Calculated properties

PBEsol on HSE06 geometries gives the N(O)-Al(Zr) complex in ordered Hf0.5Zr0.5O2 [Pc, monoclinic] (polar orthorhombic phase, Hf and Zr in alternate (001) planes, charge +3, spin 1/2, on the O site with 1 Hf and 2 Zr at a mean 2.11 Å, about C1 symmetry, nucleus: Hf with 7 O at 2.10 to 2.25 Å, 3.17 Å from the atom with the most spin) (remark: the isotropic part lacks core polarization) an A_iso(¹⁷⁷Hf) of 15.4 MHz and an axial part (A∥ − A_iso)/2 of the ¹⁷⁷Hf hyperfine tensor of 1.52 MHz.
HSE06 gives the point defect Sn(Hf) in zircon-type hafnium(IV) silicate (charge +1, spin 1/2, about C1 symmetry, nucleus: Hf with 8 O at 2.05 to 2.28 Å, 2.12 Å from the atom with the most spin) (remark: the isotropic part lacks core polarization) an A_iso(¹⁷⁷Hf) of -17.0 MHz and an axial part (A∥ − A_iso)/2 of the ¹⁷⁷Hf hyperfine tensor of -0.63 MHz.
r2SCAN on HSE06 geometries predicts that the V(O)-S(O) complex in m-hafnium(IV) oxide (charge -1, spin 1/2, on the O site with 3 Hf at a mean 2.08 Å and the O site with 3 Hf at a mean 2.08 Å, about C1 symmetry, nucleus: Hf with 6 O at 2.04 to 2.31 Å and 1 S at 2.40 Å, 4.46 Å from the atom with the most spin) (remark: hardly checked against measurements for such a metal; this charge is never the stable one; the orbital term is left out, and may be large; the isotropic part lacks core polarization) has an A_iso(¹⁷⁷Hf) of 24.5 MHz and an axial part (A∥ − A_iso)/2 of the ¹⁷⁷Hf hyperfine tensor of 1.36 MHz.
r2SCAN on HSE06 geometries gives the Sr(La)-Hf(La) complex in hexagonal lanthanum sesquioxide [P-3m1, trigonal] (charge +1, spin 1/2, about C1 symmetry, nucleus: Hf with 5 O at 2.01 to 2.12 Å, part of the defect, 3.1 Å from the atom with the most spin) (remark: a lower, rearranged state exists; the isotropic part lacks core polarization) an A_iso(¹⁷⁷Hf) of -11.9 MHz and an axial part (A∥ − A_iso)/2 of the ¹⁷⁷Hf hyperfine tensor of -0.31 MHz.